Calculated properties

1. C on the N site at the 180° domain boundary on the (21-30) plane in wurtzite AlN, IDB* kinked at intervals of 2½ cells, wall step carried by those kinks, +2% equibiaxial strain normal to P, charge -1, areal defect density on the wall of 1 per 82 Å²: r2SCAN+rVV10 minimum bond length at C in the minimum-energy configuration at the domain wall 1.90 Å, QB(C), lowest-energy site at the wall -3.10 e, distance from C to its nearest bonded neighbor in the preferred domain 1.91 Å, C Bader charge in the more stable domain -3.09 e
2. C in place of Hf at the 180° domain wall on (010) in polar orthorhombic (Pca21) Hf0.5Zr0.5O2, with the tetragonal pattern reversed and the polar layers in register, which is locally Pbca, cations ordered in planes that alternate along c, charge 0, defect at (0, 0, 0) of the non-polar parent's cell, one defect per 53 Å² of wall: r2SCAN+rVV10 minimum bond length at C in the minimum-energy configuration at the domain wall 1.28 Å, QB(C), lowest-energy site at the wall 2.37 e, distance from C to its nearest bonded neighbor in the preferred domain 1.28 Å, C Bader charge in the more stable domain 2.37 e